Computed values

Compound & Space group & Theory & Result \\
\hline
Al$_{3}$Ni$_{4}$Sc & R-3m, no. 166 & DFT-r2SCAN & colour CIELAB (L*) 74; colour CIELAB (a*) 1; colour CIELAB (b*) 5; colour CIELAB (C*) 5 \\
Ag$_{2}$CoS$_{6}$Ti$_{2}$ & C2/m, no. 12 & DFT-r2SCAN & volume 20.0 Å³ per atom \\
VRuPt2 & P4/mmm & DFT-r2SCAN & unscreened plasma energy of free electrons 5.93 eV; least unscreened plasma energy over polarisations 5.86 eV; sunlight absorbed by an opaque piece 33 %; daylight through a 10 nm film 8 %; width of hyperbolic range 0.00 eV; mean interband ε2 from 800 to 2500 nm 41 \\
Pd$_{4}$Si$_{2}$Sr$_{3}$ & C2/m, no. 12 & DFT-r2SCAN & absorption of a small sphere in water (400 to 700 nm) 32 μm²/μm³; absorption of a small sphere in water (700 to 1350 nm) 3.9 μm²/μm³ \\
AsCa$_{2}$I & R-3m, no. 166 & r2SCAN with spin–orbit coupling & valence spin splitting 0.00 meV; valence spin splitting coefficient α 0.00 eV Å; conduction spin splitting 0.00 meV; conduction spin splitting coefficient α 0.00 eV Å \\
Ag$_{7}$Al$_{4}$Mg & P-3m1, no. 164 & DFT-r2SCAN & elastic constant (C11) 174 GPa; elastic constant (C12) 78.3 GPa; elastic constant (C13) 53.2 GPa; elastic constant (C33) 185 GPa; elastic constant (C44) 27.8 GPa; elastic constant (C14) -29.2 GPa \\
Au$_{4}$HfTi & P4/mmm, no. 123 & DFT-r2SCAN & permittivity at 633 nm (ε1) 8.7; permittivity at 633 nm (ε2) 21 \\
N$_{8}$Na$_{4}$TiU$_{3}$ & C2, no. 5 & DFT-HSE06 & sizes of the largest moments within atomic spheres (U) 0.90 μB \\